crystal & space group & functional & remark & mixing enthalpy with respect to R3m Cd$_2$Zn$_3$S$_2$Se$_3$ and R3m Cd$_2$Zn$_3$Te$_2$Se$_3$ [meV atom⁻¹] \\
\hline
Cd2Zn3TeSSe3 & Pm & HSE06 & doubtful: it includes the strain energy of another functional's geometry & 3.420 \\
ordered Cd$_{0.4}$Zn$_{0.6}$Te$_{0.3}$S$_{0.1}$Se$_{0.6}$ & Pm, no. 6 & PBEsol & - & 11.63 \\